Computed values

Ru(cod)(CO)3 adsorbed on Ru(0001) precovered with 7.5 CO per nm², 1.59 nm² cell, cod: 1,5-cyclooctadiene by optB88-vdW//rev-vdW-DF2 (remark: the same calculation in rev-vdW-DF2 missed its lab check on clean surfaces; a ligand is bound by another atom than usual) → adsorption energy (negative if bound) -3.28 eV, change in adsorption energy from the clean surface (positive if weaker) 0.66 eV
TiF4 adsorbed on the CH3-precovered, Si-terminated C54-TiSi2(111) surface (8.8 CH3/nm²), supercell area of 1.36 nm² by rev-vdW-DF2 (remark: this method missed its lab check on clean surfaces; the surface itself rearranges; may include a further rebuilding of the surface) → adsorption energy (negative if bound) -0.29 eV, change in adsorption energy from the clean surface (positive if weaker) -0.06 eV
SiF4/WSi2(112) adsorption system (tetragonal phase, Si-terminated, 14.5 Si/nm² preadsorbed), supercell area of 1.24 nm² by RPBE//rev-vdW-DF2 (remark: the same calculation in rev-vdW-DF2 missed its lab check on clean surfaces; an adsorbed state may be short-lived; the search may have missed a lower arrangement of the layer) → adsorption energy (negative if bound) 0.09 eV, change in adsorption energy from the clean surface (positive if weaker) 0.01 eV
Al(C2H5)3 adsorbed on Al/Ni-terminated NiAl(110) precovered with 2.1 PF3 per nm², 0.94 nm² cell by r2SCAN+rVV10//rev-vdW-DF2 (remark: the same calculation in rev-vdW-DF2 missed its lab check on clean surfaces) → adsorption energy (negative if bound) -1.30 eV, change in adsorption energy from the clean surface (positive if weaker) 0.08 eV
CO2 adsorbed on the Ir(211) surface precovered with 9.1 × 10^14 O atoms/cm², supercell area of 1.09 nm² by RPBE//rev-vdW-DF2 (remark: the same calculation in rev-vdW-DF2 missed its lab check on clean surfaces; the layer has a lower arrangement that the search missed; the search may have missed a lower arrangement of the layer) → adsorption energy (negative if bound) 0.12 eV
O2(ads) on a-Ta2O5, OH site density 4.7 /nm², non-dissociative adsorption, θ = 0.79 nm⁻² by RPBE-D3//r2SCAN+rVV10 (remark: not checked against measurements; one small patch, and a learned potential made the glass; the surface is metastable, as it has a lower form) → adsorption energy (negative if bound) -0.16 eV
WF6 adsorbed on GaN(0001), F-terminated at θ = 3/4 with respect to top Ga, non-dissociative adsorption, θ = 0.95 nm⁻² by ωB97M-V//r2SCAN+rVV10 (remark: not checked against measurements; the slab has an unscreened polarization field; a bond of the surface opens) → adsorption energy (negative if bound) -1.31 eV
CH3CH2OH adsorbed on Mo(110) precovered with 1.1 PhMe per nm², 1.75 nm² cell by optB88-vdW//rev-vdW-DF2 (remark: the same calculation in rev-vdW-DF2 missed its lab check on clean surfaces) → adsorption energy (negative if bound) -0.90 eV
CH3 adsorbed on Si-terminated NbSi2(10-12) precovered with 11.7 Si per nm², 1.53 nm² cell by rev-vdW-DF2 (remark: this method missed its lab check on clean surfaces; the layer has a lower arrangement that the search missed) → adsorption energy (negative if bound) -2.87 eV, change in adsorption energy from the clean surface (positive if weaker) -0.32 eV
hexafluorobutadiene adsorbed on bare hexagonal La2O3(0001), coverage 0.83 per nm², intact by r2SCAN+rVV10 (remark: not checked against measurements; at best metastable, as a reacted form is lower in r2SCAN+rVV10) → adsorption energy (negative if bound) -1.98 eV
EtSH adsorbed on β-Si3N4(10-10) with 4.5 NH2 and 4.5 NH per nm², non-dissociative adsorption, θ = 0.76 nm⁻² by ωB97M-V//r2SCAN+rVV10 (remark: not checked against measurements) → adsorption energy (negative if bound) -0.61 eV